DFT results

Task: estimate the r2SCAN result for Bi<sub>2</sub>Ca<sub>4</sub>O (I4/mmm, tetragonal).
Answer: formation energy -1.74 eV per atom

Q: What does Boltzmann equation in r2SCAN+rVV10 give for stannite Cu2ZnSiTe4 (I-42m)?
A: The proportion of κ<sub>L</sub> due to wave-like phonon tunnelling at 300 K (Boltzmann equation, r2SCAN) is 1.10 %, the κ<sub>L</sub> anisotropy (max/min) at 300 K from the r²SCAN phonon BTE is 1.24, the smallest principal value of the lattice thermal conductivity tensor at 300 K from the Boltzmann transport equation with r²SCAN is 8.02 W/m·K, the average relative linewidth ⟨Γ/ω⟩ at 300 K from the r2SCAN phonon Boltzmann equation is 1.06 % and the mean κ<sub>lat</sub> at T = 300 K obtained by solving the phonon Boltzmann equation with r2SCAN force constants is 9.29 W/m·K.

Task: estimate the r2SCAN result for CdAg<sub>2</sub>GeSe<sub>4</sub> (I-4, tetragonal).
Answer: net spin moment 0.00 μ_B/atom

Task: estimate the AMSET without the carriers' screening of phonons (r2SCAN's bands fitted to HSE06's, with spin-orbit coupling) result for In<sub>2</sub>AgPSe<sub>2</sub> (I-4m2, tetragonal).
Answer: μ<sub>e</sub> (AMSET, 600 K) 411 cm²/Vs, (S²σ)_max (n-type, T = 600 K, AMSET) 6.6 μW/(cm K²), n-type Seebeck coefficient S (10¹⁹ cm⁻³, 600 K, AMSET) -125 μV K⁻¹, zT_max (n-type, 600 K, assumed κ<sub>lat</sub>) 0.31, μ<sub>e</sub> (AMSET, 600 K, second-best axis) 432 cm²/Vs and polar optical phonon scattering rate of electrons in the pure crystal at 600 K 36.4 per ps

Q: What does HSE06 give for Rh2O3 (R-3c) (temperature: 300)?
A: The component of the lattice thermal conductivity tensor along c at 300 K (DFT-HSE06, BTE) is 86.10 W/m·K.

Task: estimate the r2SCAN result for YHf2N3 (I4/mmm).
Answer: ρ<sub>calc</sub> 10.88 g cm⁻³, E<sub>compound</sub> − E<sub>competing</sub> phases 84 meV per atom and DOS at the Fermi level 0.22 per eV per atom

Q: What does r2SCAN give for BaLaNb2O6 (Cmmm)?
A: The ρ<sub>calc</sub> is 6.82 g cm⁻³, the E<sub>compound</sub> − E<sub>competing</sub> phases is 123 meV per atom, the cohesive energy is 6.64 eV per atom and the DOS at the Fermi level is 0.29 per eV per atom.

Task: estimate the r2SCAN result for melilite-type ZnBa<sub>2</sub>Ge<sub>2</sub>O<sub>7</sub>.
Answer: bulk modulus B<sub>0</sub> 84 GPa

Q: What does r2SCAN give for CuMn (P4/mmm, tetragonal)?
A: The ρ<sub>calc</sub> is 7.38 g cm⁻³, the E<sub>compound</sub> − E<sub>competing</sub> phases is 64 meV per atom, the cohesive energy is 3.59 eV per atom and the DOS at the Fermi level is 0.40 per eV per atom.

Task: estimate the r2SCAN result for TmCo2Ga3 (Cmcm).
Answer: bulk modulus B<sub>0</sub> 115 GPa

Task: estimate the r2SCAN+rVV10 result for W<sub>2</sub>Ba<sub>2</sub>N<sub>5</sub>(111) (C2/m, monoclinic).
Answer: surface energy 0.88 J m⁻²

Task: estimate the strained cells' stresses (r2SCAN+rVV10) result for half-Heusler BiNiSc (F-43m, cubic).
Answer: AMSET input longitudinal modulus 187 GPa

Task: estimate the HSE06 result for Ga<sub>4</sub>CdAs<sub>4</sub>S (R3m, rhombohedral).
Answer: computed band gap 1.18 eV

Q: What does r2SCAN give for ScY<sub>2</sub>Te<sub>4</sub> (C2/m, monoclinic)?
A: The modulus of rigidity (G) is 24 GPa and the elastic modulus (E) is 61 GPa.

Task: estimate the r2SCAN result for AlMgDy(20-21) (P-62m, hexagonal).
Answer: surface energy 1.25 J m⁻²

Q: What does phonons alone in r2SCAN, at 300 K give for GaSc<sub>4</sub>S<sub>2</sub> (Cmcm, orthorhombic)?
A: The electronic mean free path ℓ at T = 300 K from r²SCAN, with any spin–orbit coupling correction included is 2.6 nm and the intrinsic (phonon-limited) resistivity ρ at 300 K is 90.91 μΩ cm.

Q: What does an independent-particle absorption spectrum (r2SCAN, shifted to HSE06's gap) give for ZrSiO4 (I41/amd) (gap: HSE06, wavelength: 589, thickness: 500)?
A: The computed blueshift of the optical absorption onset from the electronic band gap is 0.32 eV, the refractive index n (λ = 589 nm) is 1.91 and the birefringence at 589 nm is 0.059.
In the lab, it shows a refractive index of 1.923 (zircon, at 589 nm, approximate) and a size of the birefringence of 0.058 (zircon, at 589 nm, normal (non-metamict) zircon).

Q: What does r2SCAN+rVV10 give for the (151) surface of PmHg2Te (Cmcm)?
A: The surface energy is 0.74 J m⁻².

Task: estimate the r2SCAN+rVV10 result for CuInTe2 (I-42d).
Answer: formation energy -0.33 eV per atom
When it is measured, the formation enthalpy is -107.1 kJ/mol.

Q: What does HSE06 give for TcAg<sub>6</sub>F<sub>12</sub> (R-3, rhombohedral)?
A: The computed band gap is 0.00 eV.

Task: estimate the r2SCAN result for beta-pentalithium aluminate.
Answer: κ<sub>lat</sub> along the a axis at 300 K from the phonon Boltzmann equation in r2SCAN 10.35 W/m·K, κ<sub>lat</sub>,b (300 K, BTE, r2SCAN) 7.68 W/m·K, c-axis phonon thermal conductivity κ<sub>ph</sub> at T = 300 K (Boltzmann transport equation, r²SCAN meta-GGA) 9.09 W/m·K, phonon MFP at 50% of cumulative κ<sub>L</sub> at 300 K from the Boltzmann transport equation with r2SCAN 25.1 nm, isotopically pure average lattice thermal conductivity at 300 K (r2SCAN, BTE) 9.13 W/m·K and relative weight of four-phonon processes in the scattering of heat-conducting phonons at 300 K (r2SCAN Boltzmann transport) 5.0 %

Q: What does r2SCAN give for SnHgAg<sub>2</sub>SeS<sub>3</sub> (Cm, monoclinic)?
A: The modulus of rigidity (G) is 14 GPa and the elastic modulus (E) is 38 GPa.

Task: estimate the HSE06 result for RbCaAs (P4/nmm).
Answer: computed min. direct gap 2.32 eV

Q: What does r2SCAN give for CdGeO3 (C2/c)?
A: The ρ<sub>calc</sub> is 5.94 g cm⁻³, the E<sub>compound</sub> − E<sub>competing</sub> phases is 5 meV per atom and the cohesive energy is 4.33 eV per atom.
Experiment gives CdGeO3 (C2/c) a density of 5.7 g/cm³ (diopside type, direct density measurement).

Q: What does r2SCAN+U with the gap of HSE06, with independent particles give for Fe<sub>9</sub>O<sub>10</sub> (P-1, triclinic)?
A: The extinction coefficient κ of the film at a wavelength of 248 nm is 0.68 and the refractive index n of the film at 248 nm is 2.38.

Task: estimate the r2SCAN result for MnMoNb<sub>4</sub>(001) (P4/mmm, tetragonal) (non-spin-polarized).
Answer: surface energy 2.85 J m⁻²

Task: estimate the r2SCANh result for La6WO12 (R-3).
Answer: formation energy -3.52 eV per atom
Experiment gives La6WO12 (phase not stated) a formation enthalpy of -6412 kJ/mol.

Task: estimate the r2SCAN0 result for AgCd2F5 (Cmcm) (remark: without LO-TO splitting).
Answer: highest Γ-point phonon frequency 449 1/cm

Q: What does r2SCAN give for TaTmCa<sub>2</sub>O<sub>6</sub>(110) (Imm2, orthorhombic) (remark: perhaps lowered by a distortion)?
A: The surface energy is 1.07 J m⁻².

Task: estimate the r2SCAN+rVV10 result for Sc<sub>2</sub>SiTe<sub>4</sub> (C2/m, monoclinic).
Answer: cell volume per atom 28.7 Å³ per atom

Q: What does HSE06 give for GeSiSe<sub>3</sub> (C2/m, monoclinic)?
A: The computed band gap is 1.56 eV.

Task: estimate the r2SCAN, with independent particles result for pentamagnesium digallide (Ibam, orthorhombic).
Answer: extinction coefficient κ of the film at a wavelength of 365 nm 3.86 and refractive index n of the film at 365 nm 1.02